Calculated properties

[RPBE//rev-vdW-DF2] the reaction CH2C(CH2)NCCHN* → CH2C(CH2)NC* + HCN* on Ni-terminated δ-Ni2Si(100) (axes b < a < c): activation barrier relative to the adsorbed reactant = 1.16 eV
[DFT (r2SCAN)] cubic Ir (Fm-3m), Cl–vacancy complex, chlorine with 9 Ir in its first coordination shell (remark: not checked against measurements; the small cell strains the interstitial, raising its energy): vacancy trapping energy of interstitial chlorine neglecting zero-point energy (positive when trapping is favorable) = 5.51 eV, interstitial Cl–vacancy binding energy including zero-point energy (positive = attractive) = 5.56 eV
[DFT (r2SCAN)] amorphous GaZnO_x (Ga/Zn = 5/1), O atom (bonded to 1 Ga and 2 Zn; 3.45 Å from the defect) at an O vacancy holding two H (charge +2; as one H on metal and a hydroxyl; the missing O was bonded to 2 Ga and 2 Zn; nearest metals Ga at 1.8 Å, Zn at 2.2 Å, Ga at 2.3 Å, Zn at 2.5 Å and Ga at 3.2 Å) (remark: such values missed their lab check; a learned potential made the glass): NQCC C_Q for ¹⁷O = 4.63 MHz, η (EFG) = 0.89
[RPBE ΔSCF on r2SCAN+rVV10 geometries] pristine NiAl(110), surface Ni atom (bonded to 6 Al and 4 Ni, and to W of the adsorbate; 0.2 Å below the adsorbate-free surface's top heavy atom) beside reacted WF6 (split into F5W (on Al and Ni) and F (on Al)), adsorbate coverage of 1.08 per nm² (remark: its lab check passed, but had no case like this; other products may be lower): BE(Ni 2p3/2) relative to the Fermi edge with single-line experimental calibration = 853.44 eV, Ni 2p3/2 chemical shift referenced to the substrate's own Ni 2p3/2 line = 0.56 eV
[r2SCAN+rVV10] otherwise clean Si(001)-(2×1) surface, reaction SiH2Cl* → SiHCl* + H* (decomposition of an adsorbed fragment; the group's H moves to a surface Si atom that is three or more bonds from its site, and its Si atom bonds to a surface Si atom that is two bonds from its site) at the two atoms of one dimer (Ge-SiH2Cl and Ge-Cl), 2.36 nm² slab cell (remark: not checked against measurements; other bonds change too): reaction energy = -0.91 eV
[r2SCAN+rVV10] antipolar o-HfO2 (Pbca) doped with 6.25 cat.% Ta and with N on 3.12% of the anion sites, stress-free, Hf30Ta2O62N2 SQS supercell, one configuration (remark: not checked against measurements): energy difference from the polar Pca2_1 phase, E − E(Pca2_1) = -18.4 meV per formula unit
[ωB97X-D3(BJ)] the gas-phase ligand exchange ZrF4 + SiH2Cl2 → ZrClF3 + SiH2ClF: molar reaction entropy ΔrS at T = 298 K and p = 1 bar = 16.5 J/(mol K), zero-point vibrational energy contribution to the heat of reaction = 1.1 kJ/mol
[DFT (r2SCAN)] cubic Pt (Fm-3m), shear displacement of 1/2[1-10] across the (110) slip plane: magnitude of the slip vector = 2.787 Å